Computed values

crystal	system	theory	WBI_min(Nb–O_carboxyl)	largest Wiberg index of the Nb–O bonds to carboxyl donor atoms	Wiberg bond index between niobium and the oxo oxygen	smallest Wiberg bond order among the Nb–OH bonds	max. WBI(Nb–OH)	Nb–OH2 Wiberg bond index
aqueous [NbO(C3H2O4)(OH)2(H2O)]⁻	distorted octahedral, singlet, ligand bound by 2 carboxyl O; ligand, in any protonation state: malonate	ωB97M-V/SMD//B3LYP-D4 with no outer waters	0.45	0.46	1.84	0.81	0.82	0.16